At the GGA-PBEsol level, a (11-20)-oriented AlAg surface in R-3m, rhombohedral (film thickness 7.3 Å) shows an average nearest-neighbor distance of 2.716 Å, an extent of the slab's atomic coordinates along the surface normal of 5.770 Å and a shortest interatomic distance of 2.684 Å.
According to MACE-MPA-0 (machine-learned potential), a (100)-oriented D022 Al3Ti surface (film thickness 7.7 Å) has a surface energy of 1.75 J/m^2.
According to GGA-PBE, the (110) surface of C49 TiSi2 in Cmcm (10.3 Å film) has an average nearest-neighbor distance of 2.484 Å, an extent of the slab's atomic coordinates along the surface normal of 9.181 Å and a shortest interatomic distance of 2.403 Å.
At the GGA-PBE level, ScInN2 in C2/m shows a shortest interatomic distance of 2.252 Å.
According to GGA-PBE, a (001)-oriented beta-Ag2Te surface (film thickness 3.9 Å) has a mean density of states in a window of roughly ±0.2 eV centred on EF of 0.098 states/eV per atom.
At the LAK level, a (010)-oriented alpha-SnS surface (film thickness 8.0 Å) (remark: doubtful: it includes the strain energy of another functional's geometry) shows a surface energy of 0.37 J/m^2.
According to PBE+D3(BJ), a neutral H interstitial in ZrHfS2Se2 in P-3m1 (24-atom cell) has a max. displacement of host atoms of 0.100 Å.
At the GGA-PBE level, a chlorine substitutional on selenium (ClSe) in Cu3Se2 in Cm, monoclinic (substitution level 1/12) shows a unit-cell parameter a of 9.050 Å, a b-axis lattice constant of 9.101 Å, a cell parameter along the c axis of 4.379 Å, a mean dopant–neighbour distance over the 6 closest atoms of 2.650 Å and a lattice volume change on a per-atom basis of 0.714 %.